Crystal; Method; Mo-N distance in the transition state (breaking bond) [Å]; Magnitude of the transition state's imaginary frequency (rigid slab) [cm-1]; Net Bader charge on the adsorbate in the transition state [e]; Zero-point correction to the forward barrier [eV]
the reaction MoONCl2* → MoOCl2* + N* on Mo/N-terminated β-Mo2N(001); rev-vdW-DF2; 2.76; 264; -1.87; -0.04